Relaxed structures from a DFT study of Ge on Al's site at the Al core of the 90° Shockley partial in AlSb (F-43m)

They can include metastable forms and reference structures, such as a clean host or a free molecule. Learned potentials proposed many of the starting structures, and made any amorphous part.

The defect in the dipole's cell (Al287GeSb288, charge +2, net moment 1 μB), relaxed in r2SCAN:
576
Lattice="21.3824 -21.4636 0.0156 23.9224 21.4636 -0.0279 0 0 17.4789" pbc="T T T"
Sb 22.246 -18.337 0.011
Al 24.735 -17.421 0.021
Sb 17.07 -14.743 0.012
Sb 24.633 -14.75 0.011
Al 19.597 -13.846 0.015
Al 27.123 -13.823 0.006
Sb 11.959 -11.179 0.024
Sb 19.562 -11.166 0.011
Sb 27.095 -11.16 0.003
Al 22.088 -10.275 0.01
Sb 22.126 -7.597 0.011
Sb 29.623 -7.614 0.001
Al 32.135 -6.753 0.023
Al 9.368 -6.683 0.014
Al 17.093 -6.691 0.005
Al 24.651 -6.702 0.007
Sb 32.195 -4.076 0.023
Sb 9.275 -3.995 0.011
Sb 17.219 -4.012 0.002
Sb 24.78 -4.022 0.006
Al 4.171 -3.128 0.012
Al 19.788 -3.126 0.006
Al 27.307 -3.114 -0.003
Sb 20.133 -0.462 0.014
Al 1.24 0.458 0.012
Al 8.649 0.46 0.042
Al 22.672 0.459 -0.006
Sb 23.022 3.123 0.002
Sb 38.588 3.088 0.014
Sb 15.636 3.259 -0.009
Al 25.562 4.036 0
Al 41.11 4.042 -0.008
Al 18.132 4.085 0.001
Sb 33.327 6.649 0.036
Sb 18.203 6.737 0.008
Sb 25.686 6.711 0.002
Al 20.707 7.616 0.001
Al 28.223 7.596 0.008
Al 35.871 7.574 0.003
Sb 13.217 10.259 -0.014
Sb 20.728 10.282 0.006
Sb 28.265 10.278 0.002
Al 15.723 11.123 0.029
Al 23.232 11.185 -0.003
Al 30.797 11.166 0.015
Sb 23.19 13.862 -0.008
Sb 30.77 13.855 -0.003
Al 18.187 14.672 -0.009
Al 25.7 14.756 -0.011
Sb 25.582 17.434 -0.022
Al 20.549 18.313 -0.018
Sb 3.807 -0.455 0.068
Al 33.303 3.945 0.09
Sb 15.695 13.781 0.075
Al 34.716 -3.279 0.216
Al 15.1 0.671 0.299
Sb 35.251 -0.668 0.737
Al 12.718 0.699 1.335
Sb 37.897 -0.666 1.932
Sb 13.308 -3.88 2.025
Sb 11.95 3.192 2.042
Al 13.256 -6.598 2.122
Sb 31.34 -0.502 2.129
Al 26.466 0.465 2.109
Al 42.805 0.478 2.149
Al 7.063 4.082 2.145
Al 14.397 4.172 2.14
Al 9.476 7.644 2.122
Sb 18.489 -18.321 2.193
Al 20.999 -17.416 2.198
Sb 20.873 -14.744 2.194
Sb 28.371 -14.725 2.177
Al 15.753 -13.887 2.198
Al 23.382 -13.847 2.193
Sb 15.749 -11.183 2.191
Sb 23.344 -11.176 2.19
Sb 30.831 -11.173 2.169
Al 33.351 -10.355 2.183
Al 18.29 -10.279 2.198
Al 25.854 -10.278 2.191
Al 10.693 -10.243 2.21
Sb 33.339 -7.709 2.189
Sb 18.332 -7.589 2.204
Sb 25.883 -7.607 2.188
Sb 10.707 -7.526 2.196
Al 20.876 -6.702 2.197
Al 28.394 -6.721 2.183
Sb 5.484 -4.009 2.204
Sb 21.009 -4.022 2.202
Sb 28.492 -4.045 2.181
Al 38.261 -3.308 2.191
Al 31.003 -3.178 2.202
Al 8.009 -3.081 2.236
Al 15.959 -3.074 2.167
Al 23.555 -3.116 2.187
Sb 23.902 -0.448 2.169
Al 5.085 0.468 2.242
Al 19.005 0.451 2.237
Sb 4.607 3.12 2.184
Sb 19.287 3.119 2.191
Sb 26.834 3.128 2.173
Al 37.182 3.894 2.196
Al 21.803 4.027 2.191
Al 29.414 3.997 2.181
Sb 37.134 6.614 2.181
Sb 21.924 6.7 2.188
Sb 29.504 6.686 2.185
Sb 14.457 6.806 2.184
Al 16.973 7.616 2.193
Al 24.439 7.611 2.187
Al 32.059 7.558 2.23
Sb 16.978 10.269 2.21
Sb 24.481 10.29 2.185
Sb 32.09 10.267 2.2
Al 19.476 11.163 2.191
Al 27.002 11.186 2.185
Sb 19.434 13.83 2.191
Sb 26.976 13.869 2.179
Al 21.925 14.741 2.18
Al 29.5 14.768 2.184
Sb 21.806 17.415 2.167
Al 24.293 18.328 2.163
Sb 23.952 21.003 2.165
Al 35.834 -6.858 2.302
Sb 16.488 -0.445 2.278
Sb 34.535 3.036 2.325
Sb 35.796 -4.207 2.429
Sb 7.691 -0.4 2.373
Al 33.789 0.456 2.659
Sb 12.632 -0.387 3.897
Al 38.911 0.457 4.234
Sb 14.505 -7.519 4.339
Al 12.112 -3.02 4.265
Sb 27.584 -0.456 4.333
Sb 41.503 -0.459 4.274
Al 30.091 0.46 4.258
Sb 15.543 3.133 4.312
Al 41.107 4.032 4.342
Al 10.77 4.146 4.254
Sb 10.729 6.792 4.295
Al 20.553 18.336 4.345
Sb 22.258 -18.332 4.381
Al 24.75 -17.42 4.38
Sb 17.068 -14.754 4.376
Sb 24.63 -14.754 4.377
Al 19.597 -13.856 4.377
Al 27.127 -13.86 4.374
Sb 11.958 -11.187 4.389
Sb 19.566 -11.178 4.375
Sb 27.08 -11.198 4.373
Al 22.091 -10.285 4.375
Al 29.581 -10.321 4.358
Al 14.484 -10.233 4.364
Sb 29.575 -7.67 4.368
Sb 22.131 -7.608 4.374
Al 32.096 -6.892 4.374
Al 17.07 -6.661 4.385
Al 24.652 -6.708 4.372
Al 9.444 -6.581 4.388
Sb 32.09 -4.258 4.364
Sb 39.489 -4.101 4.404
Sb 17.165 -3.972 4.394
Sb 24.777 -4.032 4.367
Sb 9.461 -3.847 4.387
Al 4.149 -3.142 4.38
Al 19.758 -3.108 4.383
Al 27.298 -3.128 4.363
Sb 3.795 -0.468 4.374
Al 1.262 0.467 4.356
Al 15.192 0.467 4.421
Al 22.701 0.456 4.389
Sb 23.039 3.123 4.37
Sb 30.663 3.092 4.393
Sb 38.565 3.115 4.361
Sb 8.28 3.261 4.356
Al 18.06 4.017 4.368
Al 25.578 4.033 4.36
Sb 33.321 6.638 4.443
Sb 18.169 6.688 4.378
Sb 25.701 6.714 4.365
Al 20.679 7.585 4.371
Al 28.238 7.609 4.366
Al 35.87 7.562 4.373
Al 13.226 7.656 4.367
Sb 13.213 10.299 4.374
Sb 20.714 10.256 4.371
Sb 28.288 10.3 4.365
Al 15.734 11.114 4.403
Al 23.218 11.17 4.37
Al 30.824 11.208 4.376
Sb 15.716 13.761 4.447
Sb 23.18 13.846 4.365
Sb 30.831 13.916 4.362
Al 18.19 14.694 4.386
Al 25.688 14.743 4.361
Sb 25.566 17.419 4.35
Sb 20.137 -0.447 4.455
Al 33.288 3.932 4.51
Al 34.51 -3.305 4.606
Al 8.783 0.667 4.619
Sb 34.005 -0.684 5.144
Al 11.251 0.688 5.912
Sb 31.347 -0.673 6.311
Sb 11.918 3.212 6.446
Sb 15.769 -11.15 6.545
Sb 30.835 -11.173 6.542
Al 13.253 -6.605 6.542
Sb 13.305 -3.889 6.524
Al 30.956 -3.304 6.537
Sb 37.903 -0.511 6.468
Al 26.449 0.48 6.54
Al 42.784 0.466 6.465
Sb 4.612 3.138 6.549
Al 21.795 4.016 6.549
Al 14.433 4.062 6.522
Sb 14.441 6.723 6.538
Al 9.486 7.637 6.496
Al 24.44 7.6 6.55
Sb 26.971 13.856 6.544
Al 21.926 14.747 6.547
Al 29.495 14.749 6.544
Sb 21.81 17.426 6.533
Al 24.3 18.338 6.535
Sb 23.97 21.016 6.509
Sb 18.466 -18.331 6.558
Al 20.983 -17.428 6.562
Sb 20.862 -14.754 6.566
Sb 28.375 -14.72 6.569
Al 23.375 -13.86 6.564
Al 15.796 -13.84 6.56
Sb 23.333 -11.187 6.563
Al 18.308 -10.269 6.558
Al 25.844 -10.297 6.559
Al 33.345 -10.322 6.575
Al 10.694 -10.248 6.575
Sb 33.335 -7.675 6.585
Sb 18.348 -7.588 6.552
Sb 25.864 -7.628 6.561
Sb 10.706 -7.532 6.573
Al 28.374 -6.76 6.556
Al 35.842 -6.847 6.64
Al 20.888 -6.703 6.557
Sb 28.442 -4.096 6.556
Sb 5.472 -4.032 6.557
Sb 21.021 -4.028 6.552
Al 38.224 -3.192 6.565
Al 7.995 -3.107 6.562
Al 23.566 -3.12 6.554
Al 15.921 -3.038 6.596
Sb 23.922 -0.456 6.565
Al 4.944 0.477 6.567
Al 18.812 0.458 6.614
Sb 19.267 3.111 6.555
Sb 26.815 3.141 6.555
Al 29.378 4.029 6.552
Al 37.279 4.017 6.58
Al 7.08 4.088 6.573
Sb 21.921 6.694 6.554
Sb 29.491 6.71 6.56
Sb 37.192 6.702 6.556
Al 16.951 7.589 6.565
Al 32.041 7.59 6.599
Sb 16.97 10.248 6.586
Sb 24.481 10.28 6.552
Sb 32.083 10.289 6.569
Al 19.474 11.138 6.558
Al 27.003 11.173 6.551
Sb 19.445 13.803 6.555
Sb 35.809 -4.196 6.718
Sb 7.465 -0.459 6.671
Sb 34.741 3.086 6.7
Sb 16.182 -0.362 6.752
Al 35.472 0.501 7.021
Sb 11.144 -0.459 8.361
Al 11.811 -3.071 8.631
Al 39.153 0.448 8.6
Al 30.352 0.456 8.614
Al 10.754 4.141 8.649
Sb 22.251 -18.336 8.747
Al 24.742 -17.424 8.746
Sb 24.637 -14.752 8.748
Sb 17.069 -14.742 8.75
Al 27.129 -13.832 8.749
Sb 19.562 -11.166 8.749
Sb 27.097 -11.167 8.746
Al 14.496 -10.264 8.735
Al 22.088 -10.275 8.747
Al 29.604 -10.28 8.727
Sb 14.538 -7.567 8.705
Sb 22.126 -7.597 8.748
Sb 29.622 -7.615 8.741
Al 17.093 -6.692 8.739
Al 24.651 -6.702 8.745
Sb 39.479 -4.129 8.723
Sb 17.221 -4.013 8.73
Sb 24.779 -4.022 8.744
Al 19.789 -3.125 8.739
Al 27.307 -3.115 8.736
Sb 20.14 -0.462 8.735
Sb 27.757 -0.454 8.661
Sb 41.659 -0.469 8.68
Al 1.263 0.462 8.749
Al 22.676 0.46 8.723
Sb 8.32 3.135 8.731
Sb 23.024 3.124 8.739
Sb 30.695 3.112 8.711
Sb 15.647 3.267 8.738
Al 25.563 4.037 8.738
Al 41.11 4.042 8.728
Al 18.141 4.091 8.745
Sb 18.208 6.743 8.75
Sb 25.687 6.712 8.742
Sb 10.719 6.782 8.681
Al 13.229 7.619 8.721
Al 20.711 7.62 8.742
Al 28.224 7.597 8.747
Al 35.87 7.574 8.742
Sb 13.219 10.264 8.728
Sb 20.732 10.286 8.747
Sb 28.265 10.28 8.742
Al 23.235 11.189 8.737
Sb 23.195 13.866 8.733
Sb 30.772 13.857 8.739
Al 18.188 14.674 8.731
Al 25.705 14.761 8.73
Sb 25.592 17.441 8.721
Al 20.55 18.314 8.72
Al 19.597 -13.846 8.751
Sb 11.959 -11.179 8.763
Al 32.134 -6.753 8.763
Al 9.372 -6.687 8.764
Sb 32.194 -4.077 8.763
Sb 9.285 -3.999 8.771
Al 4.185 -3.124 8.753
Sb 3.846 -0.447 8.809
Al 8.691 0.47 8.849
Sb 38.588 3.089 8.752
Al 33.302 3.945 8.83
Sb 33.326 6.649 8.776
Al 15.725 11.127 8.77
Al 30.798 11.168 8.757
Sb 15.696 13.784 8.815
Al 34.716 -3.279 8.955
Al 15.113 0.68 9.052
Sb 35.25 -0.668 9.475
Al 12.754 0.69 10.139
Sb 37.896 -0.666 10.67
Sb 13.333 -3.905 10.763
Al 26.465 0.465 10.847
Sb 11.955 3.187 10.793
Sb 18.489 -18.32 10.929
Al 20.998 -17.413 10.932
Sb 20.871 -14.742 10.931
Sb 28.374 -14.742 10.926
Al 15.753 -13.887 10.936
Al 23.38 -13.846 10.927
Sb 15.749 -11.183 10.928
Sb 23.343 -11.174 10.927
Sb 30.828 -11.172 10.909
Al 33.349 -10.356 10.925
Al 18.29 -10.278 10.935
Al 25.853 -10.278 10.928
Sb 33.338 -7.71 10.929
Sb 18.331 -7.588 10.94
Sb 25.882 -7.606 10.927
Sb 10.712 -7.53 10.942
Al 20.875 -6.701 10.934
Al 28.393 -6.72 10.922
Al 13.265 -6.614 10.861
Sb 21.007 -4.02 10.938
Sb 28.491 -4.044 10.921
Al 38.26 -3.308 10.93
Al 31.002 -3.178 10.942
Al 15.978 -3.075 10.901
Al 23.553 -3.114 10.925
Sb 31.339 -0.502 10.869
Sb 23.9 -0.447 10.905
Al 42.802 0.479 10.881
Sb 4.59 3.129 10.926
Sb 19.297 3.119 10.932
Sb 26.834 3.128 10.911
Al 37.182 3.894 10.934
Al 21.81 4.029 10.93
Al 29.414 3.997 10.921
Al 7.052 4.058 10.879
Al 14.401 4.17 10.889
Sb 37.134 6.613 10.919
Sb 21.929 6.703 10.928
Sb 29.504 6.686 10.925
Sb 14.459 6.805 10.927
Al 9.473 7.645 10.861
Al 16.975 7.617 10.935
Al 24.443 7.615 10.927
Sb 24.486 10.294 10.925
Sb 32.091 10.267 10.941
Al 19.477 11.164 10.931
Al 27.007 11.193 10.925
Sb 19.434 13.831 10.93
Sb 26.984 13.878 10.919
Al 21.926 14.742 10.919
Al 29.51 14.782 10.926
Sb 21.805 17.416 10.906
Al 24.293 18.33 10.901
Sb 23.948 21.004 10.89
Al 10.695 -10.246 10.952
Al 35.833 -6.858 11.042
Sb 5.501 -3.989 10.95
Al 8.037 -3.071 11.009
Sb 16.534 -0.452 11.002
Al 19.034 0.448 10.964
Al 5.075 0.486 11.015
Al 32.06 7.558 10.97
Sb 16.979 10.269 10.95
Sb 34.535 3.035 11.064
Sb 35.795 -4.207 11.169
Sb 7.7 -0.369 11.193
Al 33.788 0.456 11.399
Sb 12.746 -0.418 12.652
Al 12.167 -3.024 13.002
Sb 41.501 -0.459 13.008
Al 30.089 0.46 12.998
Al 38.91 0.457 12.971
Sb 15.554 3.116 13.049
Al 10.758 4.142 12.988
Sb 10.718 6.788 13.034
Sb 22.246 -18.329 13.12
Al 24.734 -17.408 13.122
Sb 17.067 -14.753 13.115
Sb 24.622 -14.746 13.116
Al 19.596 -13.855 13.116
Al 27.121 -13.859 13.111
Sb 11.961 -11.191 13.129
Sb 19.565 -11.176 13.115
Sb 27.078 -11.197 13.111
Al 22.09 -10.283 13.114
Al 29.579 -10.32 13.098
Al 14.487 -10.237 13.106
Sb 29.574 -7.669 13.107
Sb 22.128 -7.606 13.113
Sb 14.51 -7.525 13.082
Al 32.095 -6.892 13.114
Al 17.074 -6.663 13.125
Al 24.65 -6.705 13.111
Al 9.453 -6.574 13.132
Sb 32.089 -4.258 13.103
Sb 39.487 -4.103 13.143
Sb 17.172 -3.974 13.135
Sb 24.774 -4.029 13.107
Sb 9.498 -3.834 13.141
Al 4.141 -3.14 13.121
Al 19.763 -3.108 13.123
Al 27.296 -3.127 13.102
Sb 3.753 -0.47 13.109
Sb 27.58 -0.455 13.073
Al 1.232 0.469 13.089
Al 22.707 0.457 13.13
Sb 23.043 3.124 13.11
Sb 30.663 3.092 13.133
Sb 38.565 3.115 13.099
Sb 8.258 3.258 13.121
Al 18.063 4.013 13.107
Al 25.581 4.034 13.1
Al 41.107 4.033 13.081
Sb 18.171 6.684 13.117
Sb 25.704 6.715 13.105
Al 13.221 7.647 13.107
Al 20.68 7.584 13.111
Al 28.24 7.611 13.105
Al 35.871 7.559 13.113
Sb 13.209 10.292 13.115
Sb 20.714 10.255 13.111
Sb 28.291 10.303 13.105
Al 15.731 11.11 13.143
Al 23.218 11.169 13.11
Al 30.827 11.213 13.116
Sb 23.179 13.846 13.104
Sb 30.837 13.923 13.104
Al 18.188 14.692 13.125
Al 25.687 14.743 13.101
Sb 25.561 17.418 13.089
Al 20.55 18.335 13.083
Sb 20.147 -0.447 13.195
Al 15.256 0.438 13.153
Al 33.288 3.931 13.25
Sb 33.322 6.637 13.182
Sb 15.714 13.757 13.186
Al 34.51 -3.304 13.346
Ge 8.872 0.68 13.437
Sb 34.005 -0.684 13.884
Al 11.251 0.667 14.526
Sb 31.347 -0.672 15.05
Sb 37.905 -0.511 15.208
Al 42.773 0.464 15.204
Sb 11.895 3.186 15.168
Al 14.416 4.038 15.246
Al 9.48 7.636 15.237
Sb 23.953 21.014 15.247
Sb 18.462 -18.331 15.299
Al 20.978 -17.426 15.306
Sb 20.858 -14.752 15.306
Sb 28.366 -14.718 15.306
Al 23.37 -13.857 15.307
Al 15.797 -13.84 15.301
Sb 15.77 -11.15 15.288
Sb 23.331 -11.185 15.303
Sb 30.832 -11.174 15.281
Al 10.696 -10.251 15.313
Al 18.308 -10.268 15.299
Al 25.841 -10.293 15.296
Al 33.342 -10.325 15.314
Sb 33.334 -7.677 15.324
Sb 18.348 -7.587 15.295
Sb 25.862 -7.625 15.298
Sb 10.71 -7.535 15.312
Al 28.373 -6.758 15.295
Al 20.888 -6.702 15.298
Al 13.258 -6.61 15.285
Sb 28.441 -4.095 15.295
Sb 5.471 -4.025 15.294
Sb 21.02 -4.026 15.296
Sb 13.319 -3.897 15.274
Al 30.955 -3.303 15.277
Al 38.223 -3.192 15.305
Al 7.99 -3.08 15.281
Al 23.565 -3.119 15.296
Al 15.932 -3.042 15.34
Sb 23.919 -0.454 15.311
Al 4.872 0.483 15.305
Al 26.446 0.481 15.283
Sb 4.583 3.147 15.293
Sb 19.272 3.11 15.295
Sb 26.815 3.141 15.295
Al 21.798 4.015 15.289
Al 29.378 4.029 15.292
Al 37.28 4.016 15.32
Al 7.048 4.09 15.334
Sb 14.433 6.703 15.273
Sb 21.922 6.693 15.294
Sb 29.491 6.71 15.299
Sb 37.193 6.701 15.296
Al 16.944 7.578 15.301
Al 24.441 7.6 15.29
Al 32.042 7.589 15.338
Sb 16.966 10.239 15.324
Sb 24.481 10.28 15.291
Sb 32.084 10.288 15.308
Al 19.47 11.133 15.296
Al 27.003 11.175 15.29
Sb 19.441 13.798 15.294
Sb 26.972 13.858 15.283
Al 21.922 14.743 15.286
Al 29.495 14.754 15.283
Sb 21.804 17.423 15.272
Al 24.292 18.336 15.272
Al 35.842 -6.848 15.38
Sb 7.377 -0.426 15.351
Al 18.83 0.455 15.36
Sb 34.742 3.086 15.439
Sb 35.809 -4.197 15.457
Sb 16.213 -0.37 15.5
Al 35.474 0.5 15.761
Sb 11.113 -0.445 17.002
Al 39.154 0.447 17.343
Al 11.795 -3.051 17.352
Sb 27.758 -0.454 17.402
Sb 41.66 -0.469 17.426
Al 30.352 0.456 17.353
Al 10.739 4.13 17.372
Sb 10.716 6.774 17.416
Al 14.496 -10.262 17.478
Al 29.603 -10.28 17.468
Sb 14.537 -7.564 17.452
Sb 39.479 -4.13 17.463
Sb 8.305 3.133 17.47
Sb 30.696 3.113 17.45
Al 13.226 7.612 17.455
